Computed values

Calculations on Al1 Ga1 N2 [Cm] with AM05 yield a mean electron mass of 0.25 m_e.
Calculations on Cd3 Mg1 Se1 Te3 [P3m1] with SCAN yield a mean electron mass of 0.12 m_e.
Calculations on C1 F5 N1 S2 [P-1] (+2% biaxial strain parallel to (100)) with rev-vdW-DF2 (remark: doubtful) yield a mean electron mass of 2.77 m_e.
With rev-vdW-DF2, we obtain for Pt2 Se6 Zr1 [C2/m] (remark: doubtful: the gap is so narrow that the bands may be inverted) a mean electron mass of 0.47 m_e.
Calculations on LuCr2AlO6 [R3] with r2SCAN+rVV10 (remark: doubtful) yield a mean electron mass of 1.95 m_e.
With rVV10, we obtain for PPbF7 [P-1] a mean electron mass of 1.14 m_e.
Calculations on Cs1 H2 I4 K1 [I422] with SCAN yield a mean electron mass of 0.72 m_e.
With HSE, we obtain for rubidium calcium hydride (RbCaH3) [Pm-3m] (ε_biax = +2.4% in the (001) plane, all other strains zero) (remark: doubtful) a mean electron mass of 0.49 m_e.